DFT results

4H-SiC in P6₃mc, Ca_Si defect, 4H polytype, quasi-cubic (k) Si site, charge +1, 3 unpaired electrons, no free-carrier scattering, 1e20 defects/cm³, 300 K, relaxation-time approximation by r²SCAN + T-matrix and Boltzmann transport (remark: this method missed its lab check on dopants that give free carriers; the defect's scattering is probably a little low; leaves out scattering by the defect's spin or reorientation) → frequency up to which the spectral thermal conductivity integrates to 50% of κ_lat 2.6 THz, Λ_ph at 50% cumulative κ_ph 1100 nm
BN in F-43m, interstitial H, charge -1, no free-carrier scattering, 1e20 defects/cm³, 300 K, relaxation-time approximation by PBEsol (partly with r²SCAN force constants) + T-matrix and Boltzmann transport (remark: the same calculation in r2SCAN missed its lab check on dopants that give free carriers; the defect's scattering is probably a little low) → frequency up to which the spectral thermal conductivity integrates to 50% of κ_lat 6.4 THz, Λ_ph at 50% cumulative κ_ph 470 nm
wurtzite InN in P63mc, vacancy on In's site, charge -3, no free-carrier scattering, 1e20 defects/cm³, 300 K, relaxation-time approximation by PBEsol (partly with r²SCAN force constants) + T-matrix and Boltzmann transport (remark: the same calculation in r2SCAN missed its lab check on dopants that give free carriers; the defect's scattering is probably a little low; the host's gap nearly or wholly closes in this functional; a lower structure may have been missed; this charge state may not be the stable one) → frequency up to which the spectral thermal conductivity integrates to 50% of κ_lat 1.3 THz, Λ_ph at 50% cumulative κ_ph 350 nm
gallium nitride GaN, Sr_Ga defect, charge state -1, free-carrier scattering neglected, defect concentration 1 × 10²⁰ cm⁻³, T = 300 K, RTA by r²SCAN + T-matrix and Boltzmann transport (remark: this method missed its lab check on dopants that give free carriers; the defect's scattering is probably a little low) → frequency up to which the spectral thermal conductivity integrates to 50% of κ_lat 2.6 THz, Λ_ph at 50% cumulative κ_ph 150 nm
zinc-blende AlP, Y_Al defect, neutral defects, 1 × 10²⁰ cm⁻³, 300 K, RTA by PBEsol (partly with r²SCAN force constants) + T-matrix and Boltzmann transport (remark: the same calculation in r2SCAN missed its lab check; from a small supercell, whose images affect the defect strongly) → frequency up to which the spectral thermal conductivity integrates to 50% of κ_lat 3.5 THz, Λ_ph at 50% cumulative κ_ph 78 nm
zinc indium gallium oxide ZnInGaO₄ in R3m, Y_Zn defect, ordered structure, +1 charge state, defect concentration 1×10²⁰ cm⁻³, 300 K, RTA, electron-phonon scattering neglected by HSE06 (partly with r²SCAN force constants) + T-matrix and Boltzmann transport (remark: the same calculation in r2SCAN missed its lab check on dopants that give free carriers; the defect's scattering is probably a little low; the real, disordered material conducts heat much less well) → frequency up to which the spectral thermal conductivity integrates to 50% of κ_lat 1.6 THz, Λ_ph at 50% cumulative κ_ph 210 nm
zinc-blende InP in F-43m, Y on In's site, neutral, 1e20 defects/cm³, 300 K, relaxation-time approximation by PBEsol (partly with r²SCAN force constants) + T-matrix and Boltzmann transport (remark: the same calculation in r2SCAN missed its lab check) → frequency up to which the spectral thermal conductivity integrates to 50% of κ_lat 1.2 THz, Λ_ph at 50% cumulative κ_ph 190 nm
magnesium oxide MgO, B_Mg defect, BTE-RTA, T = 300 K, off-centre B with q = -1, n_def = 1 × 10^20 cm^-3, phonon–electron scattering omitted by PBEsol (partly with r²SCAN force constants) + T-matrix and Boltzmann transport (remark: the same calculation in r2SCAN missed its lab check on dopants that give free carriers; the defect's scattering is probably a little low) → frequency up to which the spectral thermal conductivity integrates to 50% of κ_lat 5.8 THz, Λ_ph at 50% cumulative κ_ph 23 nm
zinc-blende GaAs in F-43m, Ge on As's site, charge -1, no free-carrier scattering, 1e20 defects/cm³, 300 K, relaxation-time approximation by r²SCAN + T-matrix and Boltzmann transport (remark: this method missed its lab check on dopants that give free carriers; the defect's scattering is probably a little low; the change in the bonds probably reaches beyond the atoms calculated) → frequency up to which the spectral thermal conductivity integrates to 50% of κ_lat 1.7 THz, Λ_ph at 50% cumulative κ_ph 200 nm
zinc-blende Ge₀.₅Si₀.₅ in F4̄3m, O_Ge defect, ordered structural model, 1×10²⁰ neutral defects per cm³, oxygen displaced from the lattice site on relaxation, like an interstitial with an adjacent vacancy, at 300 K within the RTA by PBEsol (partly with r²SCAN force constants) + T-matrix and Boltzmann transport (remark: the same calculation in r2SCAN missed its lab check; from a small supercell, whose images affect the defect strongly; the real, disordered material conducts heat much less well; sensitive to a small gap between the defect's levels) → frequency up to which the spectral thermal conductivity integrates to 50% of κ_lat 1.0 THz, Λ_ph at 50% cumulative κ_ph 970 nm
Si, S_Si defect, q = +1, S = 1/2, n_def = 1 × 10²⁰ cm⁻³, T = 300 K, RTA solution, no scattering by free electrons or holes by HSE06 (partly with r²SCAN force constants) + T-matrix and Boltzmann transport (remark: the same calculation in r2SCAN missed its lab check on dopants that give free carriers; leaves out scattering by the defect's spin or reorientation; from a small supercell, whose images affect the defect strongly) → frequency up to which the spectral thermal conductivity integrates to 50% of κ_lat 1.5 THz, Λ_ph at 50% cumulative κ_ph 810 nm
zinc-blende BP in F-43m, Zr on B's site, charge +1, Zr relaxed off the site, no free-carrier scattering, 1e20 defects/cm³, 300 K, relaxation-time approximation by HSE06 (partly with r²SCAN force constants) + T-matrix and Boltzmann transport (remark: the same calculation in r2SCAN missed its lab check on dopants that give free carriers; from a small supercell, whose images affect the defect strongly) → frequency up to which the spectral thermal conductivity integrates to 50% of κ_lat 2.7 THz, Λ_ph at 50% cumulative κ_ph 610 nm
bixbyite In2O3 in Ia-3, Sc on In's site, C2-symmetric In site, neutral, 1e20 defects/cm³, 300 K, relaxation-time approximation by HSE06 (partly with r²SCAN force constants) + T-matrix and Boltzmann transport (remark: the same calculation in r2SCAN missed its lab check) → frequency up to which the spectral thermal conductivity integrates to 50% of κ_lat 1.5 THz, Λ_ph at 50% cumulative κ_ph 120 nm
Ge, Ca_Ge defect, defect charge -2, off-center Ca resembling an interstitial next to a vacancy, scattering by free carriers excluded, 1e20 defects per cm³, at 300 K within the RTA by r²SCAN + T-matrix and Boltzmann transport (remark: this method missed its lab check on dopants that give free carriers) → frequency up to which the spectral thermal conductivity integrates to 50% of κ_lat 0.85 THz, Λ_ph at 50% cumulative κ_ph 870 nm
aluminum antimonide AlSb, Cu_Al defect, charge state -2, free-carrier scattering neglected, defect concentration 1 × 10²⁰ cm⁻³, T = 300 K, RTA by HSE06 (partly with r²SCAN force constants) + T-matrix and Boltzmann transport (remark: the same calculation in r2SCAN missed its lab check on dopants that give free carriers; the defect's scattering is probably a little low) → frequency up to which the spectral thermal conductivity integrates to 50% of κ_lat 1.3 THz, Λ_ph at 50% cumulative κ_ph 300 nm
corundum (Al₂O₃), F_O defect, defect charge -1, off-center F resembling an interstitial next to a vacancy, scattering by free carriers excluded, 1e20 defects per cm³, at 300 K within the RTA by PBEsol (partly with r²SCAN force constants) + T-matrix and Boltzmann transport (remark: the same calculation in r2SCAN missed its lab check on dopants that give free carriers; the defect's scattering is probably a little low) → frequency up to which the spectral thermal conductivity integrates to 50% of κ_lat 5.1 THz, Λ_ph at 50% cumulative κ_ph 30 nm
zinc-blende GaP in F-43m, W on Ga's site, charge +1, 2 unpaired electrons, no free-carrier scattering, 1e20 defects/cm³, 300 K, relaxation-time approximation by r²SCAN + T-matrix and Boltzmann transport (remark: this method missed its lab check on dopants that give free carriers; the defect's scattering is probably a little low; leaves out scattering by the defect's spin or reorientation) → frequency up to which the spectral thermal conductivity integrates to 50% of κ_lat 1.4 THz, Λ_ph at 50% cumulative κ_ph 480 nm
baddeleyite (ZrO₂), C_Zr defect, within the RTA at T = 300 K, neutral vacancy-interstitial-type complex with carbon off-center, concentration 1x10^20 cm^-3 by PBEsol (partly with r²SCAN force constants) + T-matrix and Boltzmann transport (remark: the same calculation in r2SCAN missed its lab check; the host's anharmonic force constants fit less well than usual) → frequency up to which the spectral thermal conductivity integrates to 50% of κ_lat 2.6 THz, Λ_ph at 50% cumulative κ_ph 21 nm
cubic diamond (C), W_C defect, neutral charge state, spin moment 2 μ_B, defect density 1×10²⁰ cm⁻³, within the RTA at 300 K by HSE06 (partly with r²SCAN force constants) + T-matrix and Boltzmann transport (remark: the same calculation in r2SCAN missed its lab check; leaves out scattering by the defect's spin or reorientation; from a small supercell, whose images affect the defect strongly) → frequency up to which the spectral thermal conductivity integrates to 50% of κ_lat 12 THz, Λ_ph at 50% cumulative κ_ph 130 nm
monoclinic HfO₂ in P2₁/c, V_O, threefold O site, neutral, 1e20 defects/cm³, 300 K, relaxation-time approximation by HSE06 (partly with r²SCAN force constants) + T-matrix and Boltzmann transport (remark: the same calculation in r2SCAN missed its lab check; the host's anharmonic force constants fit less well than usual; a lower structure may have been missed; this charge state may not be the stable one) → frequency up to which the spectral thermal conductivity integrates to 50% of κ_lat 2.2 THz, Λ_ph at 50% cumulative κ_ph 38 nm
beta-Ga2O3 in C2/m, Li on Ga's site, tetrahedral Ga site, charge -2, no free-carrier scattering, 1e20 defects/cm³, 300 K, relaxation-time approximation by r²SCAN + T-matrix and Boltzmann transport (remark: this method missed its lab check on dopants that give free carriers; the defect's scattering is probably a little low; the change in the bonds probably reaches beyond the atoms calculated) → frequency up to which the spectral thermal conductivity integrates to 50% of κ_lat 2.1 THz, Λ_ph at 50% cumulative κ_ph 84 nm
cubic BAs in F-43m, Mo on B's site, charge -1, no free-carrier scattering, 1e20 defects/cm³, 300 K, relaxation-time approximation by r²SCAN + T-matrix and Boltzmann transport (remark: this method missed its lab check on dopants that give free carriers) → frequency up to which the spectral thermal conductivity integrates to 50% of κ_lat 3.5 THz, Λ_ph at 50% cumulative κ_ph 170 nm
wurtzite BeO in P6₃mc, Cr_Be defect, RTA at 300 K, q = -1, S = 5/2, n_def = 1×10²⁰ cm⁻³, without phonon–carrier scattering by HSE06 (partly with r²SCAN force constants) + T-matrix and Boltzmann transport (remark: the same calculation in r2SCAN missed its lab check on dopants that give free carriers; the defect's scattering is probably a little low; leaves out scattering by the defect's spin or reorientation) → frequency up to which the spectral thermal conductivity integrates to 50% of κ_lat 9.4 THz, Λ_ph at 50% cumulative κ_ph 44 nm
aluminum nitride AlN, Ru_Al defect, charge state +1, free-carrier scattering neglected, defect concentration 1 × 10²⁰ cm⁻³, T = 300 K, RTA by HSE06 (partly with r²SCAN force constants) + T-matrix and Boltzmann transport (remark: the same calculation in r2SCAN missed its lab check on dopants that give free carriers; the defect's scattering is probably a little low; from a small supercell, whose images affect the defect strongly) → frequency up to which the spectral thermal conductivity integrates to 50% of κ_lat 6.1 THz, Λ_ph at 50% cumulative κ_ph 71 nm